According to HSE, Si incorporated on the Hf sublattice adjacent to W incorporated on the Hf sublattice in baddeleyite-type hafnium oxide (μ_tot(q = -1) = 1 μB, μ_tot(q = -2) = 2 μB, q = -1 in a metastable atomic configuration) (remark: may be a broken-symmetry spin state) has a mass-weighted lattice relaxation ΔQ between the -1 and -2 charge states of 3.71 amu^½ Å and a largest atom displacement on changing charge state, -1/-2 of 0.35 Å.